First-principles data

At the r²SCAN level, GdGa (111) in Cmcm shows a γ_surf of 1.09 J/m^2.
At the r²SCAN+rVV10 level, ZrHg (100) in P4/mmm shows a γ_surf of 1.81 J/m^2.
According to r²SCAN, SrIr2B2 (101) in Fddd has a γ_surf of 1.59 J/m^2.
According to r²SCAN, Bi31NiO32Se16 (102) in P4mm (remark: may be polar) has a γ_surf of 0.47 J/m^2.
According to r²SCAN, Nd2Au2Zn15 (0001) in R-3m has a γ_surf of 1.09 J/m^2.
According to r²SCAN+rVV10, Rb3Bi2I6Br3 (10-12) in P-3m1 has a γ_surf of 0.16 J/m^2.
According to r²SCAN, CaZrAu2Ga2 (0001) in P-6m2 has a γ_surf of 1.05 J/m^2.
According to r²SCAN, Mo4N3 (010) in Imm2 (remark: perhaps lowered by a distortion) has a γ_surf of 1.00 J/m^2.
According to r²SCAN, the (111) surface of SrCuGe3 in I4mm has a γ_surf of 0.73 J/m^2.
According to r²SCAN, normal spinel MgGa2O4 (100) has a γ_surf of 1.29 J/m^2.
According to r²SCAN, M-SmTaO4 (010) has a γ_surf of 0.82 J/m^2.
According to r²SCAN, MnZrO3 (01-15) in R3c has a γ_surf of 1.43 J/m^2.